DFT results

ScAsTe (P4/nmm), phosphorus at the arsenic position (PAs), on 1 of 8 sublattice sites / PBEsol / density of states within about 0.4 eV of the Fermi level: 0.319 states/eV per atom
Co2Rh2MoTa3 (Fmm2) / r2SCAN / density of states within about 0.4 eV of the Fermi level: 0.783 states/eV per atom / highest zone-centre vibration of the computed cell: 246.3 cm⁻¹ / energy of mixing from Mo2RhCo and Ta2RhCo in the Pmmm structure: -12.2 meV/atom
In3Pd3Mg (R-3m) / PBEsol / density of states within about 0.4 eV of the Fermi level: 0.404 states/eV per atom
ordered CsFe2Sb1.5P0.5 (Amm2) / PBEsol / density of states within about 0.4 eV of the Fermi level: 0.785 states/eV per atom / spin polarisation near the Fermi level: -49.01 % / largest spin moment on one atom: 0.956 μB
Mo3VTa8 (I4mm) / HISS / density of states within about 0.4 eV of the Fermi level: 0.801 states/eV per atom / energy of mixing from Ta2Mo and Ta2V in the P4/mmm structure: 2.101 meV/atom
Hf4CN3 (P4/mmm), neutral vacancy on the carbon sublattice (VC), calculated in a cell of 32 atoms / HSE06 / density of states within about 0.4 eV of the Fermi level: 0.238 states/eV per atom
NiMoTi4 (P4/mmm), neutral molybdenum on the titanium site (MoTi) (next to 4 Mo, 1 Ni and 9 Ti), calculated in a cell of 24 atoms / N12 / density of states within about 0.4 eV of the Fermi level: 1.358 states/eV per atom
Ag3CuCo2Sn2 (R-3m) / BEEF-vdW / density of states within about 0.4 eV of the Fermi level: 0.595 states/eV per atom
AgPdF4 (P2_1/c), neutral palladium self-interstitial (Pd_i), calculated in a cell of 24 atoms / HSE03 (remark: doubtful: the average over energy may be far from the value at the Fermi level itself, and can even change the other way) / density of states within about 0.4 eV of the Fermi level: 0.187 states/eV per atom
ordered TaWS1.5Se2.5 (P3m1), neutral selenium on the tungsten site (SeW) (site 1 of 2), calculated in a cell of 48 atoms / r2SCAN+rVV10 / density of states within about 0.4 eV of the Fermi level: 0.393 states/eV per atom
Hf4Zr2TiN7 (R3m), O substituting for N (site 4 of 7), 14.3% O / WC / density of states within about 0.4 eV of the Fermi level: 0.344 states/eV per atom
CoMn3V2Si2 (R3m), gallium at the cobalt position (Ga_Co), on 1 of 4 sublattice sites / optB88-vdW / density of states within about 0.4 eV of the Fermi level: 0.534 states/eV per atom
Al6Pt4Ba (P-6m2) / vdW-DF / density of states within about 0.4 eV of the Fermi level: 0.360 states/eV per atom
Co21Mn2B6 (Fm-3m), copper at the cobalt position (CuCo) (3-fold site), on 1 of 21 sublattice sites / r2SCAN / density of states within about 0.4 eV of the Fermi level: 0.850 states/eV per atom / spin polarisation near the Fermi level: -53.04 % / net spin moment of the cell: 36.08 μB / largest spin moment on one atom: 3.650 μB
GaSrBa2 (P4/mmm) / r2SCAN / density of states within about 0.4 eV of the Fermi level: 0.961 states/eV per atom
Pt2BaP (Fddd) / r2SCAN / density of states within about 0.4 eV of the Fermi level: 0.333 states/eV per atom